amorphous In-Ga-O with In:Ga = 1:5, Ga atom (bonded to 4 O; to 5 O without the defect; 2.19 Å from the defect) at an O vacancy with one H 2.8 Å away (charge -1; as H on metal; the missing O was bonded to 3 Ga; the metals nearest to the vacant site are Ga at 1.5 Å, Ga at 1.7 Å, Ga at 2.2 Å, Ga at 3.2 Å and Ga at 3.3 Å) | LAK on r2SCAN geometries (remark: such values missed their lab check; a learned potential made the glass; metals trap two of the electrons, and in HSE06 such forms are almost never as stable as charge +1) | ⁷¹Ga QCC (C_Q): 23.5 MHz
reaction AlH(CH3)2* → Al(CH3)2* + H* on Al-terminated θ-CuAl2(001) precovered with 3.8 (Cp) per nm², 1.83 nm² cell | optB88-vdW//rev-vdW-DF2 (remark: this method puts whole depositions too far uphill; the surface itself rearranges; an adsorbed state may be short-lived; the search may have missed a lower arrangement of the layer) | reaction energy E_rxn, non-interacting separate adsorbates: 0.30 eV
GaSb (F-43m), Mg on Ga's site at the Ga core of the 30° Shockley partial, Burgers vector 1/6⟨112⟩, line along ⟨110⟩, glide plane (111), core structure: glide set, with its core atoms paired along the line, one defect per 17.3 Å of line | HSE06 on r2SCAN geometries (remark: not checked against measurements; an electronic state is unsure) | thermodynamically stable defect charge state at the core, midgap Fermi level: -1 e | equilibrium charge state q in the bulk for E_F = E_VBM + E_g/2: -1 e
4H-SiC (P63mc), molybdenum substituting for silicon, 4H polytype, charge -1, spin 3/2, on the quasi-cubic site of Si, about Cs symmetry, nucleus: Si with 4 C at 1.85 to 1.89 Å, 3.11 Å from the atom with the most spin, mean of 2 alike | DD-PBE0 on HSE06 geometries (remark: the isotropic part lacks core polarization) | ²⁹Si a_iso: -26.9 MHz | A_dip(²⁹Si) (A∥ = A_iso + 2A_dip): -1.02 MHz
surface reaction CH3OH* → CH3* + OH* on Ru(10-15) precovered with 1.8 (Cp)/nm², 1.69 nm² cell | RPBE//rev-vdW-DF2 (remark: not checked against measurements) | reaction energy E_rxn, non-interacting separate adsorbates: -1.29 eV
interstitial O near the a-HfO2/a-In2O3 interface, 1.4 Å into the amorphous In2O3 from interface 1, bonded to 2 In + 1 O at charge +2, bonded to 4 In at charge -2, Fermi level at the VBM of amorphous In2O3, against O2 molecules | DFT-r2SCAN (remark: one site in one model; includes a wider rearrangement of the stack; the defect moves or rebonds away from this site; not converged with the cell's size; its depth differs with its charge; not checked against measurements) | defect formation energy in charge state +2: 0.01 eV
alpha-quartz SiO2 (P3221), S on O's site next to interstitial Cu, charge 0, spin 1/2, about C1 symmetry, nucleus: O with 2 Si at 1.64 Å and 1 Cu at 2.15 Å, 2.15 Å from the atom with the most spin | DD-PBE0 on HSE06 geometries (remark: this charge is never the stable one) | ¹⁷O Fermi contact term: -7.93 MHz | anisotropic ¹⁷O hyperfine coupling constant b (A∥ = a + 2b): -1.31 MHz | ¹⁷O quadrupole coupling constant: -4.94 MHz | local spin population from Voronoi analysis: 0.011 electrons
V_O with added H near the a-ZrO2/a-Al2O3 interface, 0.1 Å into the amorphous Al2O3 from interface 1 | DFT-HSE06 (remark: one site in one model; the passivant doesn't stay bonded at the defect; the defect moves or rebonds away from this site; includes a wider rearrangement of the stack; this method missed its lab check) | ε(+3/+1) − E_VBM, a-ZrO2: 3.70 eV
NF3 on free-standing monolayer MoS2 with 1/16 of the top-layer S atoms removed, coverage 0.72 per nm², reacted: split into NF2 (unbound) and F (on Mo), 1 F-N bond opened | rev-vdW-DF2//r2SCAN+rVV10 (remark: not checked against measurements; other products may be lower) | reactive adsorption energy from the gas (negative if exothermic): -1.62 eV
solid Lu(C2H12B2N)3(thf) (C2H12B2N has SMILES [BH3-][N+]([BH3-])(C)C), molecular crystal, space group P21/c, 4 formula units per primitive cell | r2SCAN-D4//rev-vdW-DF2 (remark: the same calculation in rev-vdW-DF2 missed its lab check on differences between like compounds) | enthalpy of sublimation at 298 K: 129.0 kJ mol⁻¹
wurtzite Al0.67Sc0.33N(0001) capacitor with Ru(0001) electrodes under short-circuit boundary conditions, 8 cation planes thick, ordered alloy with zigzag chains of the rarer cation, hcp Ru strained to fit the film, abrupt single-domain model, with 1 N added for each outermost cation at its top interface, at the bottom electrode | PBEsol with a finer k-mesh on r2SCAN+rVV10 geometries (remark: the same calculation in r2SCAN+rVV10 missed its lab check; includes any change in the interface's bonding) | switching-induced shift of the electron injection barrier (P away from minus toward the electrode): -0.04 eV
amorphous phase of In-Ga-Zn-O with 1:1:4 cation stoichiometry, O atom (bonded to 1 In and 3 Zn; 2.95 Å from the defect) at an O vacancy holding one H (charge -1; as H on metal; the missing O was bonded to 1 Ga and 2 Zn; nearest metals Ga at 1.6 Å, Zn at 1.7 Å, Zn at 2.3 Å, Zn at 3.1 Å and Zn at 3.2 Å) | DFT-r2SCAN (remark: such values missed their lab check; a learned potential made the glass; metals trap two of the electrons, and in HSE06 such forms are almost never as stable as charge +1; the sign means little, as η is near 1) | ¹⁷O QCC (C_Q): 2.16 MHz | η (EFG): 1